Calculated properties

Formula & Case & Theory & Remark & Result \\
\hline
gas-phase reaction Sc(iBu)Cl2 → ScCl2 + iBu & - & r²SCAN-D4//PBE0-D3(BJ) & not checked against measurements & bond dissociation enthalpy, ΔH_298 274.2 kJ mol⁻¹ \\
the gas-phase reaction B(NH2)2(NMe2) → B(NH2)(NMe2) + NH2 & - & PBE0-D3(BJ) & not checked against measurements & bond dissociation enthalpy, ΔH_298 498.8 kJ mol⁻¹; entropy of reaction at 298 K and 1 bar 169 J/(mol K) \\
the gas-phase reaction LaCp2Me → LaCp2 + Me & - & r²SCAN-D4//PBE0-D3(BJ) & not checked against measurements & bond dissociation enthalpy, ΔH_298 240.8 kJ mol⁻¹ \\
gas-phase reaction Hf(OMe)4(thf) → Hf(OMe)4 + THF & thf: tetrahydrofuran & ωB97M(2)//PBE0-D3(BJ) & not checked against measurements & bond dissociation enthalpy, ΔH_298 56.6 kJ mol⁻¹ \\
the gas-phase reaction GaMe(OH)2 → Ga(OH)2 + Me & - & CCSD(T)//PBE0-D3(BJ) & not checked against measurements & bond dissociation enthalpy, ΔH_298 323.4 kJ mol⁻¹ \\
the gas-phase reaction NbO(NH2)3 → NbO(NH2)2 + NH2 & - & CCSD(T)//PBE0-D3(BJ) & not checked against measurements & bond dissociation enthalpy, ΔH_298 388.3 kJ mol⁻¹ \\
the gas-phase reaction LaCp3(PH3) → LaCp3 + PH3 & - & CCSD(T)//PBE0-D3(BJ) & not checked against measurements & bond dissociation enthalpy, ΔH_298 49.8 kJ mol⁻¹ \\
gas-phase reaction Si(NH2)3(NMe2) → Si(NH2)2(NMe2) + NH2 & - & PBE0-D3(BJ) & not checked against measurements & bond dissociation enthalpy, ΔH_298 450.2 kJ mol⁻¹; entropy of reaction at 298 K and 1 bar 188 J/(mol K) \\